DFT results

Cl₃NdSm (No. 12)
functional: r²SCAN+rVV10
electron density-of-states effective mass: 4.0 m₀
CB effective density of states at room temperature: 2e+20 cm⁻³
CB1–CB2 separation: 0.11 eV
hole effective mass: 2.6 m₀
density of states effective mass of holes: 4.0 m₀
effective density of states in the valence band at room temperature: 2e+20 cm⁻³